Computed values

Q: What does PET-OMAD-S (machine-learned potential) give for CsCaBiBr6 [P-31c]?
A: The Hill shear modulus is 2.25 GPa, the isotropic Young's modulus in the Voigt–Reuss–Hill (VRH) scheme is 6.12 GPa, the highest Γ-point phonon frequency of the simulation cell is 217.5 1/cm, the energy difference ΔE with respect to the P312 ordered configuration is -0.055 meV/atom, the ν (Hill average) is 0.360 and the polycrystalline P-wave velocity is 1.645 km/s.